[HSE06 on r2SCAN geometries] amorphous phase of InGaZnO4 (3 K/ps quench), O atom (bonded to 1 In, 1 Ga and 1 Zn; 3.99 Å from the defect) at an O vacancy holding one H (charge -1; as H on metal; the missing O was bonded to 2 In, 1 Ga and 1 Zn; nearest metals In at 1.3 Å, In at 2.1 Å, Ga at 2.3 Å, Zn at 2.7 Å and Ga at 3.4 Å) (remark: such values missed their lab check; a learned potential made the glass; metals trap two of the electrons, and in HSE06 such forms are almost never as stable as charge +1): C_Q(¹⁷O) = 3.76 MHz